| crystal | system | functional | remark | Fermi contact term for ⁶⁹Ga [MHz] | b(⁶⁹Ga) (axial hf term, A∥ = a + 2b) [MHz] |
|---|---|---|---|---|---|
| gallium(III) nitride | pair made of magnesium replacing gallium and iron replacing gallium, charge -1, spin 5/2, about Cs symmetry, nucleus: Ga with 4 N at 1.94 to 1.95 Å, 3.19 Å from the atom with the most spin, mean of 2 alike | DFT-HSE06 | the isotropic part lacks core polarization | 6.45 | 0.90 |
| monoclinic gallia | strontium replacing gallium, charge +1, spin 1, on the Ga site with 6 O at a mean 2.00 Å, about Cs symmetry, nucleus: Ga with 6 O at 1.92 to 2.07 Å, 3.24 Å from the atom with the most spin, mean of 2 alike | PBEsol on HSE06 geometries | a lower, rearranged state exists; the isotropic part lacks core polarization | -16.1 | 0.18 |
| gallium(III) arsenide | pair made of an arsenic vacancy and magnesium replacing gallium, charge +1, spin 1/2, about C3v symmetry, nucleus: Ga with 4 As at 2.47 to 2.49 Å, 3.82 Å from the atom with the most spin, mean of 3 alike | PBEsol on HSE06 geometries | this charge is never the stable one; not fully relaxed; the isotropic part lacks core polarization | 12.4 | 1.39 |